1. InSc3N2 [P63/mmc, No. 194]: DFT (r2SCAN) B0 130 GPa
2. Sn2InI5 [I4/mcm, No. 140]: r²SCAN+rVV10 average Bader volume of In 30.8 Å^3, average Bader volume of Sn 25.0 Å^3, average Bader volume of I 42.4 Å^3